Simulation summary

Formula  Case  Method  Remark  Result
InGaZnO₄ in a low-density amorphous state at 5.53 g/cm³  O atom (bonded to 3 In and 1 Zn at 1.94 to 2.61 Å), defect-free quenched configuration #3  r2SCAN with semicore states  such values missed their lab check; a learned potential made the glass  ¹⁷O quadrupolar coupling constant C_Q 5.26 MHz
Cu₂O(100) with 5.6 bridging OH/nm² (model of native copper oxide)  reaction [C5H7O2]* + Hf(NMe2)4 → NMe2* + [C5H7O2]Hf(NMe2)3* (Hf(NMe2)4 = tetrakis(dimethylamido)hafnium) at a full inhibitor layer of acetylacetone (enol) (bound by Hacac + OH* → C5H7O2* + H2O; 2.8 per nm²), cell footprint 1.43 nm²  r2SCAN+rVV10  not checked against measurements; from a constrained structure, not a true saddle  apparent barrier (transition state vs. separated reactants) 1.24 eV; activation barrier from the adsorbed state 1.86 eV